DFT results

r²SCAN predicts that F interstitial at the Σ5 (210)[001] symmetric tilt grain boundary in CsCl-type RuAl (A = 1.19 nm² per solute) (remark: not checked against measurements; the host has moments that may be an artifact) has a change in Griffith work of interfacial separation per solute atom (Rice-Wang, negative if embrittling), solute kept at the site where cleavage finds it of -3.41 eV, a solute-induced change in work of separation, without solute migration to a more stable surface site of -0.46 J/m^2 and a ΔE_FS, interstitial solute from bulk RuAl to the cleaved surface, solute not relocated after cleavage (negative if bound) of -5.15 eV.

RPBE+D4 predicts that O at the coincidence interface of Ru(0001) with two sheets of graphene (0.82 nm² per solute atom, 13:16 coincidence of surface unit cells, 13.9° in-plane rotation, strain in graphene of -1% and -1%) (remark: the same calculation in r2SCAN missed its lab check; an idealized interface, with no sites tried inside the graphene) has a Rice-Wang change in work of separation per solute atom, solute on the Ru fracture surface (negative if embrittling) of -1.17 eV.

GGA-PBEsol predicts that interstitial H at the metastable form of the coincidence interface of NiAl(110) with N-terminated wurtzite AlN(000-1) (one impurity atom per 0.93 nm², near-coincidence match of 8:11 surface cells, in-plane rotation 12.4°, misfit accommodated by straining AlN 3.7% and -2.7%) (remark: the same calculation in r2SCAN missed its lab check; an idealized interface, with no sites tried inside the AlN; the clean interface may be only metastable; the conductor would break within itself first; the fracture surfaces are metastable; includes a transfer of charge that parted faces wouldn't have) has a Rice-Wang change in cleavage work per impurity atom (negative when embrittling), impurity left on the AlN side of the cleaved interface of -2.46 eV.

RPBE predicts that B at the (11-23)[1-100] symmetric tilt grain boundary in hcp Ru (one solute atom per 0.83 nm²) (remark: only its sign in r2SCAN was checked against measurements) has a free-surface minus interface segregation energy per solute atom (Rice-Wang, negative = embrittling), with the most stable site on either fracture surface of 0.21 eV.

RPBE gives F in an interstitial position at the (211) twin GB of C11b MoSi2 (A = 0.85 nm² per solute) (remark: not checked against measurements) a free-surface minus interface segregation energy per solute atom (Rice-Wang, negative = embrittling), with the most stable site on either fracture surface of -3.66 eV.

r²SCAN predicts that Ti at the fcc Cu Σ17(410)[001] symmetric tilt grain boundary (A = 0.79 nm² per solute) (remark: only its sign was checked against measurements) has a change in Griffith work of interfacial separation per solute atom (Rice-Wang, negative if embrittling), solute kept at the site where cleavage finds it of 0.99 eV and a solute-induced change in work of separation, without solute migration to a more stable surface site of 0.20 J/m^2.

RPBE predicts that Ti at the coincidence interface of Ru(0001) with Ti-terminated TiN(111) (one impurity atom per 1.01 nm², near-coincidence match of 16:13 surface cells, in-plane rotation 13.9°, misfit accommodated by straining TiN 0.3% and 0.3%) (remark: the same calculation in r2SCAN missed its lab check; an idealized interface, with no sites tried inside the TiN; the conductor would break within itself first) has a Rice-Wang change in cleavage work per impurity atom (negative when embrittling), impurity left on the TiN side of the cleaved interface of 1.84 eV.

GGA-PBEsol predicts that Ti on the Sc sublattice at the Σ3 (112)[1-10] symmetric tilt GB of Cu3Au-structured Al3Sc (A = 1.64 nm² per solute) (remark: not checked against measurements; the cut leaves faces that lie above the crystal's plain ones) has a free-surface minus interface segregation energy per solute atom (Rice-Wang, negative = embrittling), with the most stable site on either fracture surface of 0.10 eV.

RPBE predicts that Sn segregant at the Σ11 (113)[1-10] STGB in fcc Rh (A = 0.84 nm² per solute) (remark: only its sign in r2SCAN was checked against measurements) has a free-surface minus interface segregation energy per solute atom (Rice-Wang, negative = embrittling), with the most stable site on either fracture surface of -1.21 eV.

RPBE gives Co at the coincidence interface of Cu(111) with Ru(0001) (one solute atom per 0.72 nm², matched at 13:12 surface cells, rotated by 16.1°, Ru strained by -2.7% and -2.7%) (remark: the same calculation in r2SCAN missed its lab check; an idealized interface, with no sites tried inside the Ru; the conductor would break within itself first) a Rice-Wang change in work of separation per solute atom, solute on the Ru fracture surface (negative if embrittling) of 0.59 eV.

r²SCAN predicts that Zn at the Σ19 (116) symmetric tilt grain boundary about [1-10] in bcc Mo (A = 0.61 nm² per solute) (remark: only its sign was checked against measurements) has a free-surface minus interface segregation energy per solute atom (Rice-Wang, negative = embrittling), with the most stable site on either fracture surface of -0.82 eV and a ΔW_sep per unit area with the solute on its preferred fracture surface, at the most stable site of -0.21 J/m^2.

GGA-PBEsol gives N at the coincidence interface of Ir(111) with N-terminated WC-type TaN(0001) (one impurity atom per 1.02 nm², near-coincidence match of 16:13 surface cells, in-plane rotation 13.9°, misfit accommodated by straining TaN 2.7% and 2.7%) (remark: the same calculation in r2SCAN missed its lab check; an idealized interface, with no sites tried inside the TaN; the fracture surfaces are metastable) a Rice-Wang change in cleavage work per impurity atom (negative when embrittling), impurity left on the TaN side of the cleaved interface of -0.08 eV.

r²SCAN predicts that Mn on the Co site at the Σ11 (113)[1-10] symmetric tilt grain boundary in fluorite CoSi2 (A = 0.94 nm² per solute) (remark: not checked against measurements; the fracture surfaces are metastable; the host has moments that may be an artifact) has a change in Griffith work of interfacial separation per solute atom (Rice-Wang, negative if embrittling), solute kept at the site where cleavage finds it of -0.43 eV, a solute-induced change in work of separation, without solute migration to a more stable surface site of -0.07 J/m^2 and an as-cleaved fracture-surface segregation energy relative to substitutional solute in bulk CoSi2 (negative = attractive) of -1.53 eV.

RPBE predicts that Mn-segregated Cu(111)/3C-SiC(-1-1-1) coincidence interface, C-terminated (one impurity atom per 0.72 nm², near-coincidence match of 13:9 surface cells, in-plane rotation 13.9°, misfit accommodated by straining SiC -1.4% and -1.4%) (remark: the same calculation in r2SCAN missed its lab check; an idealized interface, with no sites tried inside the SiC) has a Rice-Wang change in work of separation per solute atom, solute on the Cu fracture surface (negative if embrittling) of 0.69 eV.

GGA-PBEsol gives interstitial H at the coincidence interface of tetragonal WSi2(110) with Ta-terminated WC-type TaN(0001) (one solute atom per 0.71 nm², matched at 4:9 surface cells, rotated by 0.2°, TaN strained by 3.1% and 2.3%) (remark: the same calculation in r2SCAN missed its lab check; an idealized interface, with no sites tried inside the TaN; the conductor would break within itself first) a Rice-Wang change in cleavage work per impurity atom (negative when embrittling), impurity left on the TaN side of the cleaved interface of -1.46 eV.

GGA-PBEsol predicts that Ni-site S at the (011) twin boundary in NiSi (MnP structure type) (A = 0.66 nm² per solute) (remark: not checked against measurements) has a free-surface minus interface segregation energy per solute atom (Rice-Wang, negative = embrittling), with the most stable site on either fracture surface of -3.32 eV.

GGA-PBEsol gives In at the Cu(111)/TiN(111) coincidence interface with Ti-terminated TiN (one impurity atom per 0.66 nm², near-coincidence match of 4:3 surface cells, in-plane rotation 30°, misfit accommodated by straining TiN -2.4% and -2.4%) (remark: the same calculation in r2SCAN missed its lab check; an idealized interface, with no sites tried inside the TiN; the conductor would break within itself first) a Rice-Wang change in cleavage work per impurity atom (negative when embrittling), impurity left on the TiN side of the cleaved interface of -0.66 eV.

RPBE gives Co segregated to the coincidence interface between Ru(0001) and N-terminated TaN(0001) in the WC structure (one impurity atom per 1.01 nm², near-coincidence match of 16:13 surface cells, in-plane rotation 13.9°, misfit accommodated by straining TaN 2.2% and 2.2%) (remark: the same calculation in r2SCAN missed its lab check; an idealized interface, with no sites tried inside the TaN; the fracture surfaces are metastable) a Rice-Wang change in work of separation per solute atom, solute on the Ru fracture surface (negative if embrittling) of 0.12 eV.

r²SCAN predicts that Co at the Σ5 (210)[001] symmetric tilt grain boundary in bcc Nb (one solute atom per 0.98 nm²) (remark: only its sign was checked against measurements; the two sides sheared, so it depends on the coverage) has a change in Griffith work of interfacial separation per solute atom (Rice-Wang, negative if embrittling), solute kept at the site where cleavage finds it of 0.63 eV and a solute-induced change in work of separation, without solute migration to a more stable surface site of 0.10 J/m^2.

r²SCAN gives H at the coherent interface of Ir(111) with Ru(0001) (one solute atom per 0.77 nm², matched at 1:1 surface cells, rotated by 0°, Ru strained by 0.5% and 0.5%) (remark: this method missed its lab check; an idealized interface, with no sites tried inside the Ru; the conductor would break within itself first) a Rice-Wang change in work of separation per solute atom, solute on the Ru fracture surface (negative if embrittling) of -1.37 eV and a segregation-induced change in ideal work of fracture per unit area, solute ending up on the Ru fracture surface of -0.29 J/m^2.

r²SCAN predicts that C at the Σ9 (114)[1-10] symmetric tilt grain boundary in fcc Ir (one solute atom per 1.25 nm²) (remark: only its sign was checked against measurements; the parted cell's thin grains changed as it relaxed) has a change in Griffith work of interfacial separation per solute atom (Rice-Wang, negative if embrittling), solute kept at the site where cleavage finds it of -0.77 eV and a solute-induced change in work of separation, without solute migration to a more stable surface site of -0.10 J/m^2.

RPBE gives the interfacial fluorine interstitial in coincidence-matched tetragonal WSi2(110)/3C-SiC(111) with the SiC slab terminated by Si (one impurity atom per 0.71 nm², near-coincidence match of 4:9 surface cells, in-plane rotation 0.2°, misfit accommodated by straining SiC -1.7% and -2.5%) (remark: the same calculation in r2SCAN missed its lab check; an idealized interface, with no sites tried inside the SiC; includes a transfer of charge that parted faces wouldn't have) a Rice-Wang change in cleavage work per impurity atom (negative when embrittling), impurity left on the SiC side of the cleaved interface of -3.98 eV.

GGA-PBEsol predicts that Cu at the coincidence interface of Rh(111) with N-terminated TiN(111) (one solute atom per 1.00 nm², matched at 16:13 surface cells, rotated by 13.9°, TiN strained by -0.4% and -0.4%) (remark: the same calculation in r2SCAN missed its lab check; an idealized interface, with no sites tried inside the TiN) has a Rice-Wang change in cleavage work per impurity atom (negative when embrittling), impurity left on the TiN side of the cleaved interface of -0.17 eV.

RPBE predicts that Al substituting for Si at the coincidence interface of C54 TiSi2(001) with Ru(0001) (solute areal density 1/(0.79 nm²), lattice-matched with 1:3 surface cells at a relative rotation of 29.9°, Ru lattice strained 2% and 1.4%, lattice parameters ordered a < b < c) (remark: the same calculation in r2SCAN missed its lab check; an idealized interface, with no sites tried inside the Ru; the conductor would break within itself first) has a Rice-Wang change in work of separation per solute atom, solute on the Ru fracture surface (negative if embrittling) of -0.13 eV.